Simulation summary

Q: What does r2SCAN give for NiCr(PO4)2 in C2/m?
A: The density is 4.02 g/cm³, the energy above competing phases is 19 meV/atom, the cohesive energy is 5.25 eV/atom and the states at Fermi level is 0.38 per eV per atom.

Task: estimate the HSE06 result for CsLiBr2 in P4/nmm.
Answer: formation energy -1.8 eV/atom

Task: estimate the r2SCAN result for Cs2TlPI6 in Fm-3m.
Answer: magnetic moment 0.0 μB/atom

Q: What does HSE06 give for Zn2GaSbN4 in Pmn21?
A: The theoretical least direct gap is 1.83 eV.

Task: estimate the r2SCAN+rVV10 result for K2Tl2Al3F13 in P-1.
Answer: formation energy -3.4 eV/atom

Q: What does r2SCAN+U+rVV10 give for CoO(OH)2 in P212121?
A: The formation energy is -0.9 eV/atom.

Task: estimate the r2SCAN, with a core hole result for ScReC2 in P63/mmc (element: Re).
Answer: mean Re 4f7/2 binding energy with a core hole 42.47 eV and range of the Re 4f7/2 binding energies over the sites 0.00 eV

Q: What does r2SCAN give for Ta5NiSi2 in I4/mcm?
A: The density is 13.50 g/cm³, the cohesive energy is 7.17 eV/atom and the states at Fermi level is 0.82 per eV per atom.